{"formula": "Ti2NbTa2C5", "sg": "R3m", "xc": "WC", "DOS near EF (about ±0.4 eV) [states/eV per atom]": 0.315}
{"formula": "Hf6C5N", "sg": "C2/m", "xc": "LDA", "DOS near EF (about ±0.4 eV) [states/eV per atom]": 0.151}
{"formula": "PdGa5", "sg": "I4/mcm", "xc": "PBEsol", "remark": "doubtful", "DOS near EF (about ±0.4 eV) [states/eV per atom]": 0.244}
{"formula": "GaGe2SbTe5", "sg": "P3m1", "case": "lead substitutional on antimony, 1 of 4 replaced", "xc": "rVV10", "DOS near EF (about ±0.4 eV) [states/eV per atom]": 0.380}
{"formula": "GeSi2C2Sn", "sg": "P3m1", "xc": "rVV10", "DOS near EF (about ±0.4 eV) [states/eV per atom]": 0.120}
{"formula": "D022 niobium trialuminide", "case": "manganese substitutional on niobium, 20% Mn substitution", "xc": "r2SCAN", "DOS near EF (about ±0.4 eV) [states/eV per atom]": 0.159, "spin polarisation in the vicinity of the Fermi level [%]": -8.25, "net spin magnetisation per cell [μB]": 2.224, "highest spin moment of any atom [μB]": 2.814}
{"formula": "ScVSi2S2", "sg": "P4mm", "case": "neutral V vacancy, 24-atom cell", "xc": "revPBE", "DOS near EF (about ±0.4 eV) [states/eV per atom]": 0.355}
{"formula": "InGa2N2Sb", "sg": "Cm", "case": "neutral Sb-on-In antisite, 30-atom cell", "xc": "PBEsol", "DOS near EF (about ±0.4 eV) [states/eV per atom]": 0.179}
{"formula": "ordered Ba0.25Sr0.75", "sg": "Fm-3m", "xc": "PBE", "DOS near EF (about ±0.4 eV) [states/eV per atom]": 1.374, "isotropic shear modulus μ (Hill approximation) [GPa]": 3.85, "isotropic Young's modulus in the Voigt–Reuss–Hill (VRH) scheme [GPa]": 10.30, "mixing energy relative to Sr and Ba in the Im-3m structure [meV per atom]": -2.488, "isotropic Poisson ratio (VRH)": 0.337}
{"formula": "NbWSe2Te2", "sg": "P-6m2", "xc": "r2SCAN+rVV10", "remark": "doubtful", "DOS near EF (about ±0.4 eV) [states/eV per atom]": 0.477}
{"formula": "W3GeSi5", "sg": "Fmm2", "case": "arsenic substitutional on silicon (next to 3 Ge, 2 Si and 5 W), 1 of 15 replaced", "xc": "LAK", "DOS near EF (about ±0.4 eV) [states/eV per atom]": 0.136}
{"formula": "Al2Cu", "sg": "P-3m1", "case": "Ga substituting for Al, under +2% of biaxial strain in the (0001) plane ({111} on the underlying cubic axes), 1 in 18", "xc": "LDA", "remark": "doubtful", "DOS near EF (about ±0.4 eV) [states/eV per atom]": 0.293}